Computed values

Formula & Space group & Case & Functional & Remark & Result & expt. \\
\hline
Pb3Zn2S5 & Cm & neutral S vacancy (site 1 of 5), 30-atom cell & DFT-HSE06 & - & calculated largest gap near E$_F$ 1.152 eV; calculated HOMO-LUMO energy gap ΔE$_{HL}$ 0.000 eV & - \\
Ba$_2$SrB$_2$O$_6$ & C2/m & - & DFT-HSE06 & - & a 9.786 Å; b lattice parameter 5.474 Å; c-axis lattice parameter 6.948 Å; calculated density 4.908 g/cm³; mean nearest-neighbour distance 1.731 Å; conventional unit-cell parameter β 119.2 degrees & - \\
ZrNbAlC & P-3m1 & Si substituting for Al, 1 in 8 & TM & doubtful: it includes the strain energy of another functional's geometry & ΔE$_{sub}$ -0.49 eV & - \\
Ba$_2$Mn$_2$Al$_5$In intermetallic & I4/mmm & - & DFT-r2SCAN & - & bulk modulus B$_0$ 69 GPa & - \\
InAl$_5$ intermetallic & P4/mmm & - & DFT-HSE06 & - & calculated bandgap 0.00 eV & - \\
Ga$_8$Se$_3$S$_5$ & P1 & neutral Ga monovacancy ($\mathrm{V_{Ga}}$) (site 2 of 8), 32-atom simulation cell & DFT (LDA) & doubtful & total magnetization of the cell 0.254 Bohr magnetons; highest spin magnetic moment among all atomic sites 0.040 Bohr magnetons & - \\
Ca2PbI6 & P-31m & sheet, 2 layers & HSE06+D3 & - & ionization potential (IP) 7.00 eV & - \\
GdHg intermetallic & - & (110) slab, thickness t ≈ 13 Å & DFT-r2SCAN & - & total magnetic moment per atom 3.94 μ_B/atom & - \\
Pb2CdSeTe2 & C2/m & neutral Cd vacancy (next to 6 Te), 36-atom cell, from the pure elements & r²SCAN+rVV10 & - & formation enthalpy 1.77 eV & - \\
CaTi$_2$O$_4$ (calcium titanium oxide) & Cmcm & Re replacing Ti ($\mathrm{Re_{Ti}}$), on 1 of 12 sublattice sites & r²SCAN+D3(BJ)+SOC & - & ΔE$_{sub}$ 5.54 eV & - \\
Y$_5$IrZn$_4$ intermetallic & P4/mmm & (110)-oriented surface, 9.9 Å thick film & DFT-HSE06 & doubtful: it includes the strain energy of another functional's geometry & surface formation energy 1.16 J/m2 & - \\
ZnTe & R-3m & sheet, 1 layer & rSCAN & - & EA 4.05 eV & ZnTe (cubic, F-43m): electron affinity 3.5 eV \\